Simulation summary

Crystal, Symmetry, System, Theory, Result
Bi2As, #12, start: HSE06, G₀W₀@HSE06 with spin-orbit coupling, "class margin from G₀W₀ quasiparticle energies 0.06 eV; E_inv (G0W0, negative for inverted bands) -2.38 eV; persistent inversion energy in the single-shot GW approximation -0.06 eV"
Na2AuInAs2, #11, start: HSE06, G₀W₀@HSE06 with spin-orbit coupling, class margin from G₀W₀ quasiparticle energies 0.32 eV
Ta2As3, C2/m, start: HSE06, G₀W₀@HSE06 with spin-orbit coupling, class margin from G₀W₀ quasiparticle energies 0.09 eV
HfRuPo, #216, start: HSE06, G₀W₀@HSE06 with spin-orbit coupling, "class margin from G₀W₀ quasiparticle energies 0.28 eV; E_inv (G0W0, negative for inverted bands) -1.16 eV; persistent inversion energy in the single-shot GW approximation -0.28 eV"
SnSb2Te, #166, start: HSE06, G₀W₀@HSE06 with spin-orbit coupling, "class margin from G₀W₀ quasiparticle energies 0.24 eV; E_inv (G0W0, negative for inverted bands) -0.79 eV; persistent inversion energy in the single-shot GW approximation -0.24 eV"
CaPbSnGeTe4, #47, start: r²SCAN, "G0W0's levels and their symmetry (from r2SCAN, with HSE06's spin-orbit coupling)", "class margin from G₀W₀ quasiparticle energies 0.17 eV; E_inv (G0W0, negative for inverted bands) -0.17 eV"
Bi2GeSb2Te4, #164, start: HSE06, G₀W₀@HSE06 with spin-orbit coupling, "class margin from G₀W₀ quasiparticle energies 0.26 eV; E_inv (G0W0, negative for inverted bands) -0.38 eV; persistent inversion energy in the single-shot GW approximation -0.26 eV"
WSi, #187, -, G₀W₀@HSE06 with spin-orbit coupling, class margin from G₀W₀ quasiparticle energies 0.20 eV